wurtzite AlN (P63mc), Ge on Al's site next to a vacancy of N, charge +1, spin 1/2, about Cs symmetry, nucleus: Al with 3 N at 1.86 to 1.89 Å, 3.11 Å from the atom with the most spin, mean of 2 alike by PBEsol on HSE06 geometries → aluminum-27 nuclear quadrupole coupling eQV_zz/h 13.0 MHz, site spin magnetisation (Voronoi-cell integration) 0.135 electrons
α-Al2O3 (R-3c), Ir on Al's site, charge -2, spin 1, about C3 symmetry, nucleus: Al with 6 O at 1.78 to 2.00 Å, 3.63 Å from the atom with the most spin, mean of 3 alike by PBEsol on HSE06 geometries (remark: this charge is never the stable one) → aluminum-27 nuclear quadrupole coupling eQV_zz/h -6.57 MHz, site spin magnetisation (Voronoi-cell integration) 0.003 electrons